| Formula | Symmetry | System | Theory | Remark | Result | measured |
|---|---|---|---|---|---|---|
| ordered Sc$_{2}$In$_{0.5}$Al$_{0.5}$ | P$\bar{6}$m2 | - | RPA@r²SCAN | - | energy of formation -0.39 eV per atom | - |
| 3R graphite (C) | - | at 4 GPa | r²SCAN+rVV10 | without LO-TO splitting | top optical phonon 1602 cm⁻¹ | C (diamond, Fd-3m) at ambient pressure: highest zone-centre phonon 1332 cm⁻¹ (single crystal, T2g, Raman) |
| Tl$_{3}$AsSe$_{3}$ | R3m | - | HSE06 | - | calculated band gap 1.43 eV | band gap 1.3 eV |
| Ni$_{2}$FeTe$_{4}$ | C2/m | +3% biaxial strain in the (001) plane | HSE06 | - | density of states within about 0.2 eV of the Fermi level 0.354 states/eV per atom; energy relative to the unstrained cell 15.16 meV/atom; mean in-plane stress, positive in tension 3.815 GPa | - |